Simulation summary

a Si dangling bond (backed by three O) with added Cl near the interface of nitrided SiO2 on Si(001), 5.9 Å into the amorphous SiO2 from interface 1 by HISS (remark: one site in one model; shallow levels aren't counted; a lower structure may be missing) => defect charge stable across the Si bandgap 0.00 e